Computed values

m-hafnium oxide, O interstitial, charge +1, spin 1/2, about C1 symmetry, nucleus: Hf with 7 O at 2.05 to 2.26 Å, 3.22 Å from the atom with the most spin / PBEsol on HSE06 geometries (remark: the isotropic part lacks core polarization) / isotropic ¹⁷⁷Hf hyperfine coupling a: -5.48 MHz / axial ¹⁷⁷Hf hyperfine coupling b (A∥ = a + 2b): 0.53 MHz